1. Li2Si2O5 (space group Pbcn), (001) surface: r²SCAN E_vac − E_VBM 6.51 eV
2. (111)-oriented chromium monoboride surface (space group Cmcm), spin-restricted: PBEsol surface formation energy 3.15 J/m²
3. Be2Si5N8 (space group Pmn21), temperature: 300: r²SCAN c-axis lattice thermal conductivity at 300 K from the Boltzmann transport equation with r2SCAN 154.00 W/m-K
4. In7As5S3 (space group R3m), temperature: 300, grain: 50: r2SCAN+rVV10 κL along the highest-κ direction at 300 K (r2SCAN, BTE) 8.44 W/m-K, isotope-pure κph at T = 300 K, averaged over directions (BTE, r2SCAN) 7.96 W/m-K, Γ_4ph/Γ_total of heat-carrying phonons at 300 K (r2SCAN, BTE) 16.9 %, Λ50 at 300 K (phonon BTE, r2SCAN) 170.4 nm, r2SCAN phonon thermal conductivity in the a direction at 300 K from Boltzmann transport theory 7.71 W/m-K, lattice thermal conductivity along the b axis at 300 K (BTE, r2SCAN) 7.71 W/m-K
5. BaCu2O4 (space group P4/mnc): r2SCAN+U elastic shear modulus 25 GPa, tensile modulus 67 GPa
6. SnGeTe2 (space group Pmc2_1): perturbation theory (r2SCAN) ε_inf specified in the AMSET settings 15.6
7. InAlAs2 (space group R3m): HSE06 cell volume per atom 25.6 Å³ per atom
8. GaAl3N4 (space group R3m): HSE06 enthalpy of formation -1.25 eV atom⁻¹
9. Mg14Ti7O12N9 (space group P3m1): r²SCAN cell volume per atom 9.4 Å³ per atom
10. AgSn2SbTe2Se2 (space group Cmmm): r2SCAN+rVV10 ρ_calc 6.63 g/cc, formation energy ΔEcp relative to the most competing phases 51 meV per atom, cohesive energy (E_coh) 3.16 eV atom⁻¹, electronic DOS g(EF) 0.11 per eV per atom
11. (010)-oriented FeSeS surface (space group Pmn2_1), spin-restricted: r2SCAN+rVV10 surface formation energy 1.76 J/m²
12. Cu2In2Te3S (space group C2): r2SCAN+rVV10 elastic shear modulus 23 GPa, tensile modulus 60 GPa